First-principles data

Q: What does r²SCAN with HSE06 band edges give for indium on the beryllium site (InBe) in wurtzite BeO (under the most favourable growth conditions for the dopant, Δμ_In = -0.02 eV and Δμ_Be = -2.88 eV relative to the elemental phases) (remark: not converged with the cell's size; not checked against measurements)?
A: The ΔE$_{f}$(q = +1) with the Fermi energy at the VBM is -0.46 eV, the ΔE$_{f}$(q = 0) with the Fermi energy at the VBM is 5.99 eV, the ΔE$_{f}$(q = -1) with the Fermi energy at the VBM is 12.79 eV, the ΔE$_{f}$(q = -2) with the Fermi energy at the VBM is 22.01 eV and the formation energy with the Fermi level at midgap is 4.32 eV.

Q: What does hybrid DFT (HSE06) give for free-standing InSe monolayer with an N adatom?
A: The stable charge state at midgap Fermi level is 0.00 e, the q$_{max}$ (stable charge states) is 1 e and the most negative thermodynamically stable charge is -1 e.

Q: What does DD-PBE0 on r²SCAN+rVV10 geometries give for LaAlO$_{3}$ (perovskite) ((111) epilayer with +2% biaxial strain, sp. gr. R$\bar{3}$c) (remark: not checked against measurements)?
A: The calculated band-gap energy is 5.78 eV.

Task: estimate the DFT (r2SCAN) result for a Ga atom (bonded to 5 O at 1.85 to 2.03 Å) in a-In-Ga-O (cation ratio In:Ga = 3:1) (defect-free, melt-quenched sample 4) (remark: such values missed their lab check; a learned potential made the glass; the sign means little, as η is near 1).
Answer: quadrupole interaction constant C_Q of the ⁷¹Ga nucleus -6.1 MHz and electric-field-gradient (EFG) asymmetry η 0.90